{"formula": "gas-phase reaction WF6 + HBr → WBrF5 + HF", "xc": "transition-state theory with Eckart tunneling on ωB97M-V//ωB97X-D3(BJ)", "remark": "this method missed its lab check on rates; part of the path wasn't followed, so the barrier may be higher", "base-10 logarithm of the limiting high-pressure rate constant k_∞ in cm³ molecule⁻¹ s⁻¹ at 100 °C": -28.8, "base-10 logarithm of the limiting high-pressure rate constant k_∞ in cm³ molecule⁻¹ s⁻¹ at 200 °C": -25.4, "base-10 logarithm of the limiting high-pressure rate constant k_∞ in cm³ molecule⁻¹ s⁻¹ at 300 °C": -23.1, "base-10 logarithm of the limiting high-pressure rate constant k_∞ in cm³ molecule⁻¹ s⁻¹ at 400 °C": -21.5}